Calculated properties

| crystal | case | functional | remark | C_Q(⁷¹Ga) [MHz] |
|---|---|---|---|---|
| melt-quenched amorphous InGaZnO4 (quench rate 3 K/ps) | Ga atom (bonded to 4 O; 3.08 Å from the defect) at interstitial H (charge -1; as H on metal; nearest metals Ga at 1.6 Å, Zn at 2.0 Å, Zn at 2.4 Å, Ga at 3.1 Å and Zn at 3.1 Å) | LAK on r2SCAN geometries | such values missed their lab check; a learned potential made the glass; usually not the lowest form at this charge | 18.6 |